A neutral O vacancy in Ni3Ga2TiO8 in R-3m was studied in r2SCAN, where its change in total cell magnetization due to one vacancy equals 0.00 μ_B.

Within r2SCAN+rVV10, a neutral Zn vacancy in Zn5Se4S in R3m is found to have a change in total cell magnetization due to one vacancy of 0.00 μ_B.

A neutral N vacancy in ZnGa2SiN4 in I-42m was studied in r2SCAN, where its change in total cell magnetization due to one vacancy equals 1 μ_B.

A neutral tellurium-site vacancy in HoBiTe$_{3}$ in R3m was studied in r2SCAN+rVV10 (remark: 4f moments left out), where its change in total cell magnetization due to one vacancy equals 0.00 μ_B.

A neutral Te vacancy in Ge5Te6 in R-3m was studied in r2SCAN, where its change in total cell magnetization due to one vacancy equals 0.00 μ_B.

Within r2SCAN, a neutral copper-site vacancy in BiCuOTe in P4/nmm is found to have a change in total cell magnetization due to one vacancy of 0.00 μ_B.

A neutral aluminum-site vacancy in Al$_{2}$BiSb in I$\bar{4}$2d was studied in r2SCAN+rVV10, where its change in total cell magnetization due to one vacancy equals 0.00 μ_B.

A neutral oxygen-site vacancy in SrZnCo(PO$_{4}$)$_{2}$ in P$\bar{1}$ was studied in r2SCAN+U, where its change in total cell magnetization due to one vacancy equals 0.00 μ_B.

Within r2SCAN, a neutral sulfur-site vacancy in Rb$_{2}$Sb$_{4}$S$_{7}$ in P2$_{1}$/c is found to have a change in total cell magnetization due to one vacancy of 0.00 μ_B.

Within r2SCAN, a neutral lanthanum-site vacancy in LaPdIn$_{2}$ in Cmcm is found to have a change in total cell magnetization due to one vacancy of 0.00 μ_B.

Within r2SCAN, a neutral Tb vacancy in TbReB4 in Pbam (remark: 4f moments left out) is found to have a change in total cell magnetization due to one vacancy of 0.00 μ_B.

Within r2SCAN, a neutral O vacancy in K2Ir3O8 in C2/m is found to have a change in total cell magnetization due to one vacancy of 0.00 μ_B.